Simulation summary

r²SCAN+SOC gives SnFe7N2 [P4/mmm] a magnetic anisotropy constant of 0.34 MJ/m³, a magnetic anisotropy energy of 0.035 meV per magnetic atom, a magnetic anisotropy field of 0.47 T, a magnetic hardness parameter of 0.36 and a bound on the energy product of 501 kJ/m³.
r²SCAN+SOC predicts that NiCoTi4 [P4/mmm] has a magnetic anisotropy constant of -0.043 MJ/m³ and a magnetic anisotropy energy of -0.023 meV per magnetic atom.
r²SCAN+SOC predicts that MnAu4 [I4/m] has a magnetic anisotropy constant of 0.028 MJ/m³ and a magnetic anisotropy energy of 0.015 meV per magnetic atom. As measured, it has a magnetic anisotropy constant of 0.3 MJ/m³ (uniaxial constant Ku, extrapolated to 0 K, torque magnetometry).
r²SCAN+SOC gives SrGeIrO6 [P-31c] a magnetic anisotropy constant of 16.9 MJ/m³ and a magnetic anisotropy energy of 13 meV per magnetic atom.
r²SCAN+SOC predicts that In2ZnRh4Ni [P4/mmm] has a magnetic anisotropy constant of -0.052 MJ/m³ and a magnetic anisotropy energy of -0.038 meV per magnetic atom.
r²SCAN+SOC gives Mn2Pd5Zn [Pbam] a magnetic anisotropy constant of 0.034 MJ/m³ and a magnetic anisotropy energy of 0.012 meV per magnetic atom.
r²SCAN+SOC gives MnAu8 [I4/mmm] a magnetic anisotropy constant of 0.31 MJ/m³ and a magnetic anisotropy energy of 0.30 meV per magnetic atom.
r²SCAN+SOC predicts that SnTi2Hf [P4/mmm] has a magnetic anisotropy constant of -0.28 MJ/m³ and a magnetic anisotropy energy of -0.068 meV per magnetic atom.
r²SCAN+SOC predicts that IrCo2Hf3 [Cmmm] has a magnetic anisotropy constant of 0.23 MJ/m³, a magnetic anisotropy energy of 0.071 meV per magnetic atom, a magnetic anisotropy field of 1.8 T, a magnetic hardness parameter of 1.72 and a bound on the energy product of 19 kJ/m³.
r²SCAN+SOC predicts that Ni6SiS2 [I4mm] has a magnetic anisotropy constant of 0.0075 MJ/m³ and a magnetic anisotropy energy of 0.0050 meV per magnetic atom.
r²SCAN+SOC predicts that SnReF6 [Fm-3m] has a magnetic anisotropy constant of 0.047 MJ/m³ and a magnetic anisotropy energy of 0.048 meV per magnetic atom.
r²SCAN+SOC gives Au4TiY [P4/mmm] a magnetic anisotropy constant of 0.055 MJ/m³ and a magnetic anisotropy energy of 0.039 meV per magnetic atom.
r²SCAN+SOC gives CrGaSbO6 [P4_2nm] a magnetic anisotropy constant of 0.042 MJ/m³ and a magnetic anisotropy energy of 0.024 meV per magnetic atom.
r²SCAN+SOC predicts that MnNbY2Si2 [P-4m2] has a magnetic anisotropy constant of 0.23 MJ/m³, a magnetic anisotropy energy of 0.17 meV per magnetic atom, a magnetic anisotropy field of 1.8 T, a magnetic hardness parameter of 1.66 and a bound on the energy product of 21 kJ/m³.
r²SCAN+SOC gives Hf2TiFe3 [P4/mmm] a magnetic anisotropy constant of 0.59 MJ/m³ and a magnetic anisotropy energy of 0.11 meV per magnetic atom.
r²SCAN+SOC predicts that Al3NiCo2Zr3 [P-62m] has a magnetic anisotropy constant of -0.12 MJ/m³ and a magnetic anisotropy energy of -0.051 meV per magnetic atom.
r²SCAN+SOC predicts that RhPd12Ag3 [P4/mmm] has a magnetic anisotropy constant of -0.11 MJ/m³ and a magnetic anisotropy energy of -0.16 meV per magnetic atom.
r²SCAN+SOC gives PtFe2 [Pnma] a magnetic anisotropy constant of 1.38 MJ/m³, a magnetic anisotropy energy of 0.17 meV per magnetic atom and a magnetic anisotropy field of 1.9 T.
r²SCAN+SOC gives TiCrSbO6 [P4_2nm] a magnetic anisotropy constant of -0.059 MJ/m³.
r²SCAN+SOC gives CoNiP2 [Pmc21] a magnetic anisotropy constant of 0.014 MJ/m³ and a magnetic anisotropy energy of 0.0041 meV per magnetic atom.
r²SCAN+SOC predicts that Pt2Ni8Fe [C2/m] has a magnetic anisotropy constant of 2.20 MJ/m³, a magnetic anisotropy energy of 0.20 meV per magnetic atom, a magnetic anisotropy field of 6.2 T, a magnetic hardness parameter of 1.87 and a bound on the energy product of 157 kJ/m³.
r²SCAN+SOC gives W2FeB2 [P4/mbm] a magnetic anisotropy constant of 1.47 MJ/m³ and a magnetic anisotropy energy of 0.48 meV per magnetic atom.
r²SCAN+SOC predicts that PtNi3 [C2/m] has a magnetic anisotropy constant of 2.51 MJ/m³, a magnetic anisotropy energy of 0.25 meV per magnetic atom, a magnetic anisotropy field of 9.8 T, a magnetic hardness parameter of 2.76 and a bound on the energy product of 82 kJ/m³.
r²SCAN+SOC gives Al3MnLa3Si2 [P-62m] a magnetic anisotropy constant of -0.052 MJ/m³ and a magnetic anisotropy energy of -0.065 meV per magnetic atom.
r²SCAN+SOC predicts that Co5Si [C2/m] has a magnetic anisotropy constant of 0.49 MJ/m³, a magnetic anisotropy energy of 0.040 meV per magnetic atom, a magnetic anisotropy field of 0.82 T, a magnetic hardness parameter of 0.52 and a bound on the energy product of 454 kJ/m³.
r²SCAN+SOC predicts that C2H12Fe2N2O10P2 [P2_1/c] has a magnetic anisotropy constant of 0.11 MJ/m³ and a magnetic anisotropy energy of 0.089 meV per magnetic atom.
r²SCAN+SOC predicts that Pt2Fe3 [Fdd2] has a magnetic anisotropy constant of 0.25 MJ/m³ and a magnetic anisotropy energy of 0.035 meV per magnetic atom.
r²SCAN+SOC gives CuNi5Co2 [Immm] a magnetic anisotropy constant of 0.45 MJ/m³.
r²SCAN+SOC gives CuPt4Ni5 [C2/m] a magnetic anisotropy constant of 0.11 MJ/m³ and a magnetic anisotropy energy of 0.018 meV per magnetic atom.
r²SCAN+SOC predicts that Cr3IrN [Pm-3m] has a magnetic anisotropy constant of 4.25 MJ/m³, a magnetic anisotropy energy of 0.52 meV per magnetic atom, a magnetic anisotropy field of 34 T, a magnetic hardness parameter of 7.46 and a bound on the energy product of 19 kJ/m³.
r²SCAN+SOC gives PtNiCoTa [Pmmm] a magnetic anisotropy constant of 0.37 MJ/m³ and a magnetic anisotropy energy of 0.12 meV per magnetic atom.
r²SCAN+SOC predicts that Mn2NiTe6 [P-31m] has a magnetic anisotropy constant of 2.59 MJ/m³, a magnetic anisotropy energy of 1.8 meV per magnetic atom, a magnetic anisotropy field of 19 T, a magnetic hardness parameter of 5.35 and a bound on the energy product of 23 kJ/m³.